Simulation summary

gas-phase dissociation AlMe2(nBu)⁻ → AlMe(nBu) + CH3⁻; ωB97M-V//ωB97X-D3(BJ) (remark: not checked against measurements; the ion is at best metastable); dissociation energy at 0 K 3.46 eV
gas-phase dissociation Me2C=CH2⁺ → CH3C(CH2)2⁺ + H, parent molecule: isobutene; ωB97M-V//ωB97X-D3(BJ) (remark: not checked against measurements); dissociation energy at 0 K 2.64 eV